Computed values

DFT-LDA gives neutral interstitial hydrogen in ruthenium in #166 (36-atom cell) a density of states within about 0.4 eV of the Fermi level of 0.869 states/eV per atom.
HSE predicts that a thin film exposing the (100) face of FeMnBaP2 (about 8 Å thick) (remark: doubtful) has a work function of 3.42 eV.
BLYP gives Ga2Cu2LaMg in #164 a density of states within about 0.2 eV of the Fermi level of 0.606 states/eV per atom.
HSE gives indium on the tin site (9-fold site) in Sn4Rh6La in #187 (1 in 12) a density of states within about 0.4 eV of the Fermi level of 0.328 states/eV per atom.
r²SCAN predicts that Zn substituting for Fe in Zr3Fe in P4/mmm (1 in 8) has a density of states within about 0.4 eV of the Fermi level of 1.073 states/eV per atom, a spin polarisation near the Fermi level of -11.61 % and a largest spin moment on one atom of 1.794 μB.
r²SCAN+D3(BJ) gives cadmium on the selenium site (site 1 of 2) in β-selenium dioxide (1 in 16) a calculated widest gap near the Fermi level of 3.106 eV and a calculated gap between filled and empty levels of 3.106 eV.
r²SCAN gives Ca2ScAl2Se6 in C2 a transverse speed of sound in a polycrystal of 2.801 km/s and an elastic Debye temperature of 321.8 K.
DFT-LDA gives the (1 1 0) facet of AuZr3 in #123 (11.3 Å film) a calculated band gap of 0.00 eV. When bulk AuZr3 (Pm-3n) is measured, the band gap is 0 eV (a metal, no gap).
GGA-PBEsol gives the (0 1 0) facet of Pd3PtMg2 in #65 (6.1 Å film) a density of states within about 0.2 eV of the Fermi level of 0.849 states/eV per atom.
BEEF-vdW predicts that the (100) surface of CaYIr2Ga in Imm2 (10.1 Å film) has a work function of 3.56 eV.
WC gives the (1 0 0) facet of Sn4Au3 in #12 (7.5 Å film) a density of states within about 0.2 eV of the Fermi level of 0.511 states/eV per atom.
rMS-RPBEl gives the (1 0 0) facet of BaH2TeO2F4 in #31 (4.1 Å film) (remark: doubtful: it includes the strain energy of another functional's geometry) a surface energy of 0.08 J/m2.
HSE12 predicts that cobalt on the rhodium site (12-fold site) in Rh9Sc2La in #12 (1 in 27) has a density of states within about 0.4 eV of the Fermi level of 0.482 states/eV per atom, a spin polarisation near the Fermi level of 3.15 %, a net spin moment of the cell of 0.591 μB and a largest spin moment on one atom of 2.465 μB.
SOGGA gives the neutral copper vacancy in Ni3Cu2Ge2 in #166 (28-atom cell) a density of states within about 0.4 eV of the Fermi level of 0.518 states/eV per atom.
GGA-PBEsol gives sulfur on the chlorine site in a sheet of thallium oxychloride (1 in 8) a net spin moment of the cell of 1 μB and a largest spin moment on one atom of 0.700 μB.
r²SCAN+rVV10 predicts that Sn4Rh3 in #12 has a density of states within about 0.2 eV of the Fermi level of 0.447 states/eV per atom.
r²SCAN gives HfScGe4 in #38 a density of states within about 0.2 eV of the Fermi level of 0.276 states/eV per atom.
GGA-PBEsol gives the (110) surface of CoNiCuAl3 in P4mm (6.1 Å film) a work function of 4.80 eV.
HSE gives the (11-20) facet of In2Zn2O5 in #160 (5.2 Å film) a surface energy of 0.99 J/m2.
HSE predicts that the neutral sulfur vacancy in Zn4SSeTe2 in #25 (32-atom cell) has a calculated widest gap near the Fermi level of 2.285 eV and a calculated gap between filled and empty levels of 2.285 eV.
SevenNet-0 (machine-learned potential) gives arsenic on the germanium site (next to 4 Ir and 2 Pt) in PtIr3Ge4 in #6 (1 in 16) a substitution energy of 0.22 eV.
HSE03 predicts that the (010) surface of CaAg2ZnF8 in C2/m (10.3 Å film) has a calculated band gap of 0.00 eV.
HISS gives the neutral manganese vacancy (site 1 of 2) in Ni12FeMn3 in #65 (32-atom cell) (remark: doubtful: the cells may be in different spin or electronic states, so their differences needn't come from the stated change) a density of states within about 0.4 eV of the Fermi level of 0.285 states/eV per atom, a spin polarisation near the Fermi level of -35.33 %, a net spin moment of the cell of 45.12 μB and a largest spin moment on one atom of 4.062 μB.
r²SCAN gives a neutral Fe-on-Mn antisite (4-fold site) in FeMn2S4 in Cm (28-atom cell, from the pure elements) (remark: doubtful: it includes the strain energy of another functional's geometry) a formation energy of 0.94 eV.